DFT results

Compound; Case; Method; Remark; Activation barrier from the adsorbed reactant [eV]
reaction Mo((CH3)3CN)2(N(CH3)2)2* → Mo(CH3C(CH2)(CH3)N)((CH3)3CN)(N(CH3)2)2* + H* on Mo(110) precovered with 11.4 Si per nm²; lateral cell area: 1.75 nm²; RPBE//rev-vdW-DF2; "the surface itself rearranges; the reactant is unbound in this method, so this means little"; 1.55
*CHC(O)CHCO → *CC(O)CHCO + *H over Ru(10-11); -; rev-vdW-DF2; this method missed its lab check; 0.50